First-principles data

orthorhombic SnTe [No. 62]
functional: r²SCAN+rVV10
bulk elastic modulus: 26 GPa
measured: SnTe (cubic, Fm-3m): bulk modulus 43.3 GPa (single crystal, 250 K, from single-crystal elastic constants)

rhombohedral Ni2PtGeO6 [No. 146], temperature: 300
functional: r²SCAN+U
relative weight of four-phonon processes in the scattering of heat-conducting phonons at 300 K (r2SCAN+U Boltzmann transport): 2.3 %
MFP above which phonons contribute half of κ_L at 300 K from the Boltzmann transport equation with r²SCAN+U: 107.5 nm

orthorhombic Zn2Ge5N8 [No. 36]
functional: DFT (r2SCAN)
theoretical density: 5.74 g cm⁻³
energy above the lowest-energy combination of other phases: 72 meV per atom
cohesive energy E_c: 4.23 eV/atom

orthorhombic ThTe2S [No. 63], (010) face
functional: r²SCAN+rVV10
surface energy σ: 0.20 J/m²

hexagonal Bi2Ge2Te5 [P-3m1]
functional: hybrid DFT (HSE06)
computed smallest direct gap: 0.91 eV

Na3BiSe3 [Pnma]
functional: r²SCAN+rVV10
largest longitudinal-mode acousto-optic figure of merit: 737.93 10⁻¹⁵ s³/kg
maximum Brillouin figure of merit n⁷p²/(ρv): 1329 10⁻⁹ m² s/kg
pressure dependence of the mean index of refraction d⟨n⟩/dP: 74.28 10⁻³ per GPa
largest stress-optical coefficient: 97.62 per TPa

orthorhombic ZrAsSe [No. 71]
functional: DFT (r2SCAN)
remark: only rough, in a semimetal
second-highest principal plasma energy divided by the highest: 0.49

orthorhombic CdZnO2 [No. 26]
functional: r²SCAN, at 0 K, by one route
spontaneous polarisation: 54.6 μC/cm2

TiRu7O16 [Immm]
functional: r²SCAN, harmonic
maximum phonon wavenumber at the r2SCAN level: 729 cm-1
minimum r2SCAN phonon frequency at cell-doubling zone-boundary points (negative if imaginary): 23 cm-1
r2SCAN first phonon gap ω_top/ω_bottom (no gap = 1): 1.03
C_V per unit volume at 298 K (r²SCAN, harmonic): 2.89 MJ/(m³·K)

marcasite LiO2 [Pnnm]
functional: DFT (r2SCAN)
theoretical density: 2.40 g cm⁻³
energy above the lowest-energy combination of other phases: 42 meV per atom
cohesive energy E_c: 3.39 eV/atom

orthorhombic KMgPO4 [No. 33], (010) face
functional: DFT (r2SCAN)
surface energy σ: 0.64 J/m²

rhombohedral ZnSiF6 [No. 148]
functional: DD-r²SCANH with spin-orbit coupling
excess of the smallest direct bandgap over the fundamental bandgap at the DD-r2SCANH level: 0.16 eV

Mg2Sc3AlS8 [R-3m]
functional: DFT (r2SCAN)
bulk elastic modulus: 77 GPa

orthorhombic Be2GeO4 [No. 62], temperature: 300
functional: DFT-PBEsol
lattice thermal conductivity along the most conductive direction at 300 K from the Boltzmann transport equation with PBEsol: 49.44 W/m·K
κ_l,avg (300 K, isotopically pure, BTE, PBEsol): 43.21 W/m·K
proportion of heat-carrying phonon scattering caused by 4-phonon interactions at 300 K (Peierls-Boltzmann equation, DFT-PBEsol): 2.1 %
Λ_50 (PBEsol phonon BTE, 300 K): 128.7 nm
a-axis lattice thermal conductivity at 300 K (BTE, PBEsol): 49.44 W/m·K
b-axis lattice thermal conductivity κ_lat at 300 K (PBEsol, phonon BTE): 37.85 W/m·K

monoclinic CaLaO(O2)F [No. 8]
functional: hybrid DFT (HSE06)
computed bandgap: 5.59 eV

orthorhombic TiNiP [No. 62]
functional: DFT (r2SCAN)
V/N: 12.3 Å3/atom

tetragonal NaCuIn2Te4 [No. 82], temperature: 300
functional: derived from AMSET without the carriers' screening of phonons (r²SCAN's bands fitted to HSE06's, with spin-orbit coupling), and from the phonons' Boltzmann equation (r²SCAN)
maximum p-type thermoelectric figure of merit at 600 K (κ_L scaled from 300 K): 0.74

AgAuSb2Te2 [Cc]
functional: r²SCAN+rVV10
theoretical density: 8.02 g cm⁻³
energy above the lowest-energy combination of other phases: 31 meV per atom
cohesive energy E_c: 3.00 eV/atom

LaCuW2O8 [P-1]
functional: r²SCAN, Reuss's bound at 300 K
r2SCAN Reuss-averaged bulk modulus at 300 K: 83.1 GPa

Be2Si2C3 [I-4m2]
functional: DFT (r2SCAN)
optical dielectric constant: 6.84
lowest optical phonon frequency at Γ: 305 cm-1
maximum phonon frequency ω_max at Γ (with NAC): 975 cm-1
mean wavenumber of the polar vibrational modes: 662 cm-1

monoclinic Ac2Ge2O7 [No. 14]
functional: DFT (r2SCAN)
heat of formation: -2.83 eV/atom

rhombohedral Y3PS3 [No. 161]
functional: DFT (r2SCAN)
V/N: 21.0 Å3/atom

orthorhombic KZnGaAs2 [No. 62]
functional: HSE06+D3
heat of formation: -0.50 eV/atom

monoclinic Cu2CdSiTeSe3 [No. 8]
functional: DFT (r2SCAN)
computed smallest direct gap: 0.69 eV